Simulation summary

compound  symmetry  functional  r2SCAN valence-band split-off energy [eV]  r2SCAN spin splitting at the valence band maximum [meV]  linear-in-k spin-splitting parameter of the valence band edge from r²SCAN [eV Å]  proportion of Rashba-type spin texture at the VB edge calculated with r²SCAN [%]  r²SCAN spin-splitting energy ΔE at the CBM [meV]
B2AsP  R3m  r2SCAN with spin-orbit coupling  0.146  0.000  0.00  0.00  1